With r2SCAN+rVV10, we obtain for the reaction O-SiMe2(OMe)* + H2O → O-SiMe2(OH)* + MeOH (co-reactant's ligand exchange; following O-H* + SiMe2(OMe)2 → O-SiMe2(OMe)* + MeOH; the grafted Si is bonded to one O of the surface) on α-cristobalite SiO2(101) with 4.9 single silanols per nm² (1.63 nm² cell) (remark: not checked against measurements) an adsorption energy before reaction (negative if bound) of -0.80 eV, a reaction energy (from the separated reactants to the separated products) of -0.02 eV, a reaction energy (from the separated reactants to the adsorbed products, before desorption) of -0.88 eV and a desorption energy of the gaseous product of 0.85 eV.